Simulation summary

## BSi2P in I-42d, Al_B center, 1 in 10
DFT (r2SCAN) results
substitution energy: 1.9 eV

## Ga6PSb5 in Pmm2, neutral P interstitial, 24-atom cell, from the pure elements
PBEsol+D3 results
remark: doubtful: it includes the strain energy of another functional's geometry
formation energy: 1.6 eV

## IrRhAl2 in Fm-3m, (110) surface, 4.2 Å film
PBEsol+DMFT results
computed band gap: 0.0 eV

## CsSrBi in P4/nmm
MACE-MPA-0+D3(BJ) (machine-learned potential) results
shear modulus (Hill average): 6.77 GPa
Young's modulus (Hill average): 17.78 GPa
elastic constant C11: 25.36 GPa
elastic constant C12: 10.28 GPa
elastic constant C13: 11.89 GPa
elastic constant C33: 23.57 GPa

## GeSSe in P21/c, two-dimensional (2D) nanosheet, 1 layer
HSE06+D3 results
cleavage energy: 0.2 J/m2

## Co2Pt7 in Fmmm
hybrid DFT (HSE06) results
magnetic moment: 0.7 μB/atom

## Ga3Al2N2P3 in I-4m2
DFT (r2SCAN) results
electron effective mass: 0.16 m_e

## ZrVGe in I4/mmm
hybrid DFT (HSE06) results
density of states within about 0.4 eV of the Fermi level: 0.419 states/eV per atom